Computed values

Within r2SCAN, monoclinic CFe2Ge2ScY [Cm, monoclinic] is found to have a log moment slope with log volume of 1.07 and a hydrostatic bulk modulus of 114 GPa.
NbZnGa2 [I-4m2] was studied in r2SCAN, where its states at the Fermi level equals 0.31 per eV per atom.
SrCaMnTiO6 [Pma2] was studied in r2SCAN+U, where its electron mass (along b) equals 0.35 m_e, its electron mass (along a) equals 0.41 m_e and its electron mass (along c) equals 49 m_e.
Within r2SCAN, rhombohedral PSnTi2 [R3m, rhombohedral] is found to have a permittivity at 633 nm (ε1) of 5.2 and a permittivity at 633 nm (ε2) of 22.
Na3UI2Cl6 [C2/m] was studied in r2SCAN+U, where its nearest neighbours (U–Cl) equals 2.54 Å and its nearest neighbours (Na–I) equals 2.99 Å.
Within r2SCAN, ScTiAu4Al2 [P4/mmm] is found to have a mean Bader charge (Sc) of 1.64 e, a mean Bader charge (Ti) of 1.54 e, a mean Bader charge (Au) of -1.55 e and a mean Bader charge (Al) of 1.51 e.
La5CO4 [I4/m] was studied in r2SCAN, where its electrons per atom (filled shells, La 5d) equals 1.7, its band centre from the Fermi level (filled shells, La 5d) equals -3.07 eV, its electrons per atom (filled shells, La 4f) equals 0.2, its band centre from the Fermi level (filled shells, La 4f) equals -2.87 eV, its electrons per atom (filled shells, C 2p) equals 3.0 and its band centre from the Fermi level (filled shells, C 2p) equals -1.86 eV.
Within r2SCAN, rhombohedral B15K7Lu2O30Sr [R32, rhombohedral] is found to have a mean electron effective mass of 0.63 electron masses.
hexagonal Ca3H7Re [P63/mmc, hexagonal] was studied in r2SCAN, where its electron mass (in the ab plane) equals 1.2 m_e and its electron mass (along c) equals 0.76 m_e.
monoclinic GeK2Te4Th [P2/m, monoclinic] was studied in r2SCAN+rVV10, where its mean Bader basin volume (K) equals 22.6 Å³, its mean Bader basin volume (Th) equals 24.2 Å³, its mean Bader basin volume (Ge) equals 21.2 Å³ and its mean Bader basin volume (Te) equals 48.2 Å³.
cubic F4Na2Pb [Fd-3m, cubic] was studied in r2SCAN shifted to the HSE06 gap, where its onset of direct absorption at 10 per μm equals 5.49 eV, its direct absorption at 589 nm equals 0.00 per μm and its efficiency of an ideal solar cell 0.5 μm thick by direct absorption equals 0.0 %.
Within r2SCAN+U, tetragonal CaNiO4Y [I4mm, tetragonal] is found to have a reflectance (450 nm) of 14 %, a reflectance (550 nm) of 9 %, a reflectance (633 nm) of 14 % and a reflectance (650 nm) of 18 %.